First-principles data

Within EAM (force field), PdNiCu2 [R-3m] is found to have a V/N of 12.6 Å³ per atom.
The Ag_Cu defect in ZrCuGe [P4/nmm] (site fraction 1/8) was studied in DFT-r2SCAN, where its unit cell dimension a equals 3.824 Å, its lattice constant c equals 6.793 Å, its doped-site bond distance d_avg, averaged over the 12 nearest neighbours equals 2.790 Å and its volumetric strain based on volume per atom equals 1.699 %.
Within rev-vdW-DF2, the neutral H_i defect in V4C3 [Cmmm] (C-rich environment, 28 atoms per supercell) (remark: doubtful: it includes the strain energy of another functional's geometry) is found to have a formation enthalpy of -0.54 eV.
the V4W3Mn(110) surface [P4/mmm] (thickness t = 6.4 Å) was studied in DFT-PBEsol, where its workfunction equals 4.90 eV.
the K2TlVSe4(001) surface [I-42m] (thickness t = 7.6 Å) was studied in DFT-PBEsol, where its E_vac − E_CBM equals 4.09 eV.
Within TASK, the neutral V_C defect (site 1 of 3) in ZrTi3C3N [R3m] (32 atoms per supercell) is found to have a density of states N(E) averaged over approximately EF ± 0.4 eV of 0.226 states/eV per atom.
The Pb_Ge defect in Au3Cu2Ge [P4/mmm] (site fraction 1/4) was studied in DFT-r2SCAN, where its unit cell dimension a equals 3.139 Å, its lattice constant c equals 9.861 Å, its doped-site bond distance d_avg, averaged over the 14 nearest neighbours equals 3.112 Å and its volumetric strain based on volume per atom equals 3.080 %.
the lanthanum orthoantimonate(001) surface [C2/c] (thickness t = 10.2 Å) was studied in optB88-vdW (remark: doubtful: it includes the strain energy of another functional's geometry), where its surface energy equals 1.28 J/m2.
Within HISS+SOC, the Ga3Al2As3Sb2(010) surface [Cm] (thickness t = 8.3 Å) is found to have an E_vac − E_CBM of 3.86 eV.
Within PET-OMat-S (machine-learned potential), Bi substituting for As in rock-salt InAs [Fm-3m] (1 in 16) is found to have an energy of substitution of 0.36 eV.
Within DFT-HSE06, the Hg2Zn3S5(100) surface [Imm2] (thickness t = 5.9 Å) is found to have a calculated band gap Eg of 2.64 eV.
the TiBi2(101) surface [I4/mcm] (thickness t = 11.2 Å) was studied in DFT-PBEsol, where its surface energy equals 0.83 J/m2.
the ScPd6Ga2(110) surface [C2/m] (thickness t = 7.7 Å) was studied in vdW-DF-cx, where its density of states N(E) averaged over approximately EF ± 0.2 eV equals 0.509 states/eV per atom.
Within DFT (LDA), the BaYPt2(110) surface [P4/mmm] (thickness t = 5.0 Å) (remark: doubtful) is found to have a density of states N(E) averaged over approximately EF ± 0.2 eV of 0.499 states/eV per atom.
Within PBEsol+D3(BJ), the SnAu(110) surface [Pm-3m] (thickness t = 9.9 Å) is found to have a density of states N(E) averaged over approximately EF ± 0.2 eV of 0.434 states/eV per atom.
Within PET-MAD-S 1.6 (machine-learned potential), Tl5F3Br2 [C2/m] is found to have a ΔHf of -1.55 eV/atom.
A slab cut parallel to the (11-20) plane of Y4PdCu2Zn (approximately 7 Å thick, {110} in cubic notation, with silver replacing the outermost copper) was studied in DFT-PBEsol, where its density of states N(E) averaged over approximately EF ± 0.2 eV equals 0.883 states/eV per atom.
Within DFT-r2SCAN, Zr3In2Ga [P4/mmm] is found to have a V/N of 20.8 Å³ per atom.
the Nb4InC2Bi(11-20) surface [P-6m2] (thickness t = 4.9 Å) was studied in DFT-PBEsol, where its workfunction equals 3.95 eV.
TlCdSbBr6 [P312] was studied in DFT-PBEsol (remark: without LO-TO splitting), where its highest-frequency Γ mode without LO–TO splitting equals 166 cm^-1.
Within DFT-r2SCAN, the Sc4Ru2ZnGa(11-20) surface [R-3m] (thickness t = 4.6 Å) is found to have a density of states N(E) averaged over approximately EF ± 0.2 eV of 0.969 states/eV per atom.
Within r2SCAN+D3(BJ), a free-standing 2D crystal of niobium(IV) sulfide [R3m] (4-layer-thick film) is found to have an average nearest-neighbor distance of 2.472 Å, a thickness between the outermost atoms of 20.76 Å and an average interlayer spacing of 5.899 Å.
A (0001) film of Mg3YSc3 (about 13 Å thick (on the ordered crystal's own axes), with In for the outermost Mg) was studied in DFT-PBEsol, where its workfunction equals 3.71 eV.
Within DFT-PBEsol, the LaCuO3(010) surface [Ama2] (thickness t = 19.0 Å) is found to have a calculated direct band gap of 0.818 eV.